DFT results

DFT-HSE06 run on orthorhombic Ge1 La4 P1 Te2 (Cmmm, No. 65) finished: volume = 31 Å³ per atom
DFT-HSE06 run on rhombohedral As2 Au3 Cs1 K2 (R3̄m, No. 166) finished: formation energy = -0.6 eV per atom
DFT-PBEsol run on orthorhombic Au2 Ti1 (Cmcm, No. 63) finished: density = 14.82 g/cm³, mean distance to the nearest neighbour = 2.786 Å, lattice constant a = 3.939 Å, lattice constant c = 4.143 Å, mean distance from Ti to its 12 nearest neighbours = 2.855 Å
r²SCAN+rVV10 run on Ge1 Sn1 Te2, 2D sheet, two monolayers in the same orientation, tin above tellurium finished: binding energy of the two layers = 0.170 J/m²
PET-OMat-S (machine-learned potential) run on trigonal C1 Cr1 Mo1 N1 (P3̄m1, No. 164) finished: shear modulus (Hill average) = 251.0 GPa, Young's modulus (Hill average) = 611.4 GPa, elastic constant C11 = 616.5 GPa, elastic constant C12 = 191.4 GPa, elastic constant C13 = 201.2 GPa, elastic constant C33 = 866.2 GPa
DFT-PBEsol run on In2Ag3Au3Sb2 (P21/m), 2 + 2 superlattice (remark: doubtful: it relaxed to a cell whose proportions differ from the given one's by over 8%) finished: volume = 20 Å³ per atom
DFT-r2SCAN run on cubic Cu3 Fe1 Se4 (P4̄3m, No. 215) finished: elastic constant C44 = 17.32 GPa, largest spin moment on one atom = 3.145 μB, orbital moment of the most magnetic element = 0.059 μB, Poisson's ratio (Hill average) = 0.282, longitudinal speed of sound in a polycrystal = 3.239 km/s, transverse speed of sound in a polycrystal = 1.784 km/s
DFT-HSE06 run on orthorhombic Ge4 Ni1 Pt1 (P2₁2₁2, No. 18), 2/2 SL finished: density of states within about 0.4 eV of the Fermi level = 0.282 states/eV per atom
rev-vdW-DF2 run on orthorhombic Mn1 Ni1 S1 Se1 (Pmm2, No. 25), 3/3 SL (remark: doubtful: differences from other cells or methods may come from unequal k-meshes, smearings or other settings) finished: density of states within about 0.4 eV of the Fermi level = 0.739 states/eV per atom
DFT-r2SCAN run on orthorhombic Ni1 Rh2 Ta1 (Amm2, No. 38) (remark: doubtful: the average over energy may be far from the value at the Fermi level itself, and can even change the other way) finished: density of states within about 0.4 eV of the Fermi level = 0.685 states/eV per atom
PET-MAD-S 1.6 (machine-learned potential) run on hexagonal Al1 Mo4 N2 Ru1 (P6̄m2, No. 187), 1/1 SL finished: shear modulus (Hill average) = 112.5 GPa, Young's modulus (Hill average) = 291.1 GPa, elastic constant C11 = 387.4 GPa, elastic constant C12 = 138.2 GPa, elastic constant C13 = 142.5 GPa, elastic constant C33 = 518.1 GPa
MS0 run on Zn2SiGeP2Sb2 (P1), 1 + 1 superlattice finished: hole mass (harmonic mean over directions) = 0.188 m_e